Within LAK, the neutral As vacancy in monoclinic AlB₃P₃As [Pm] (32-atom simulation cell, with respect to the elemental phases) (remark: doubtful: it includes the strain energy of another functional's geometry) is found to have a formation energy E_f of 2.9 eV. The neutral La vacancy in monoclinic La₂Mg₅Ca [C2/m] (32-atom simulation cell, with respect to the elemental phases) was studied in PBEsol, where its formation energy E_f equals 1.8 eV. Within HSE06, the neutral Ba vacancy in monoclinic TaInBaO₅ [C2/c] (32-atom simulation cell, with respect to the elemental phases) is found to have a formation energy E_f of 10.0 eV. Within HSE06, a neutral Ba interstitial in trigonal MoBaSbO₆ [P312] (27-atom simulation cell, with respect to the elemental phases) (remark: doubtful: it includes the strain energy of another functional's geometry) is found to have a formation energy E_f of 1.8 eV. A neutral interstitial F atom in trigonal ZnHgMgSe₃ [P3m1] (24-atom simulation cell, with respect to the elemental phases) was studied in r2SCAN, where its formation energy E_f equals -2.8 eV. A neutral Ti vacancy (next to 3 C and 3 N) in Ti8C4N3O [R-3m] (32-atom cell, from the pure elements) was studied in OFR2 (remark: doubtful: it includes the strain energy of another functional's geometry), where its formation energy E_f equals 5.9 eV. Within rev-vdW-DF2, a neutral W-on-Mo antisite defect (next to 12 Al) in orthorhombic Al₁₀Cu₂Mo₃W [Cmmm] (32-atom simulation cell, with respect to the elemental phases) (remark: doubtful: it includes the strain energy of another functional's geometry) is found to have a formation energy E_f of 0.6 eV. Within HSE06, a neutral Te vacancy (site 1 of 3) in Ge6SSe2Te3 [P1] (24-atom cell, from the pure elements) (remark: doubtful: it includes the strain energy of another functional's geometry) is found to have a formation energy E_f of 2.2 eV. A neutral O vacancy (3-fold site) in Cs4Sb2O5 [Cm] (44-atom cell, from the pure elements) was studied in TM (remark: doubtful: it includes the strain energy of another functional's geometry), where its formation energy E_f equals 3.4 eV. Within r²SCAN+rVV10, a neutral Sn vacancy (site 5 of 5) in Sn7ZnO8 [Amm2] (32-atom cell, from the pure elements) is found to have a formation energy E_f of 3.0 eV. A neutral Zr-on-Hf antisite defect (site 3 of 3) in trigonal ZrHf₃S₆Se₂ [P3m1] (36-atom simulation cell, with respect to the elemental phases) was studied in HSE06+D3(BJ) (remark: doubtful: it includes the strain energy of another functional's geometry), where its formation energy E_f equals 0.0 eV. Within PET-OMat-S+D3(BJ) (machine-learned potential), the neutral K vacancy in monoclinic CuKH₂ [C2/m] (32-atom simulation cell, with respect to the elemental phases) is found to have a formation energy E_f of 1.7 eV. The neutral Te vacancy (site 7 of 7) in monoclinic Zn₇MgSeTe₇ [Cm] (32-atom simulation cell, with respect to the elemental phases) was studied in PET-OMat-S (machine-learned potential), where its formation energy E_f equals 2.9 eV. Within LDA, the neutral Ga vacancy in hexagonal GaPtSr [P6̄m2] (24-atom simulation cell, with respect to the elemental phases) (remark: doubtful: it includes the strain energy of another functional's geometry) is found to have a formation energy E_f of 2.0 eV. Within PBEsol, a neutral Sc-on-Hf antisite defect in hexagonal HfScN₂ [P6₃/mmc] (32-atom simulation cell, with respect to the elemental phases) is found to have a formation energy E_f of -0.2 eV. The neutral W vacancy in tetragonal FeW₂Ta₃ [P4/mmm] (24-atom simulation cell, with respect to the elemental phases) was studied in r²SCAN+rVV10, where its formation energy E_f equals 3.2 eV. Within r²SCAN+rVV10, a neutral Sc-on-Ti antisite in ScTiN [Pnma] (24-atom cell, from the pure elements) is found to have a formation energy E_f of 0.1 eV. A neutral La interstitial in La2Pt3AuAl4 [P-4m2] (40-atom cell, from the pure elements) was studied in PET-OMat-S (machine-learned potential), where its formation energy E_f equals 1.8 eV. Within r2SCAN, a neutral S-on-Sn antisite defect (next to 3 S and 3 Te) in monoclinic Sn₃TiS₄Te₄ [Cm] (24-atom simulation cell, with respect to the elemental phases) (remark: doubtful: the cell, or its vacuum, may be too small for this result) is found to have a formation energy E_f of 1.4 eV. The neutral Cu vacancy in tetragonal Al₃CuNi₄ [P4/mmm] (32-atom simulation cell, with respect to the elemental phases) was studied in r²SCAN+rVV10, where its formation energy E_f equals 1.4 eV. Within PET-MAD-S 1.6 (machine-learned potential), a neutral Mg-on-Pd antisite defect in tetragonal GaPd₂Mg [P4/mmm] (32-atom simulation cell, with respect to the elemental phases) is found to have a formation energy E_f of 1.2 eV. Within SevenNet-0 (machine-learned potential), the neutral S vacancy (site 6 of 6) in monoclinic In₂Li₂SiS₆ [Cc] (44-atom simulation cell, with respect to the elemental phases) is found to have a formation energy E_f of 2.0 eV. A neutral Ag-on-Cu antisite defect in tetragonal VCu₂AgSe₄ [P4̄2m] (32-atom simulation cell, with respect to the elemental phases) was studied in SevenNet-0 (machine-learned potential), where its formation energy E_f equals 0.5 eV. Within PBEsol, the neutral B vacancy in orthorhombic Ga₂BaB₂O₇ [Cmcm] (24-atom simulation cell, with respect to the elemental phases) (remark: doubtful) is found to have a formation energy E_f of 10.8 eV.